B3SbP4 [P-4m2] by DFT (PBEsol) → density 3.921 g/cm³, mean distance to the nearest neighbour 2.068 Å, lattice constant a 3.137 Å, lattice constant c 11.97 Å, mean distance from the Sb site to its 4 nearest neighbours 3.003 Å
TiSi3O8 [R3m] by DFT-LDA → density 1.977 g/cm³, mean distance to the nearest neighbour 1.613 Å, lattice constant a 5.324 Å, lattice constant c 26.70 Å, mean distance from the Ti site to its 4 nearest neighbours 1.766 Å